{"formula": "LaCu", "sg": "Cmcm", "xc": "r2SCAN meta-GGA", "ΔEf [eV/atom]": -0.15}